[HSEsol] rhombohedral GaZn7Mg6Te7Se7 (R3): net magnetic moment = 0.00 μB per atom
[r²SCAN] triclinic Y7H2O7F5 (P-1): density = 5.05 g/cm³, energy above competing phases = 7 meV/atom, cohesive energy = 6.45 eV/atom
[r²SCAN+rVV10] orthorhombic sodium metagallate (Pnma): density = 4.86 g/cm³, energy above competing phases = 120 meV/atom, cohesive energy = 4.45 eV/atom [measured: NaGaO2 (β-NaFeO2 type, Pna21): density = 3.91 g/cm³]
[HSE] triclinic NbBi3O8 (P-1): calculated band gap = 2.12 eV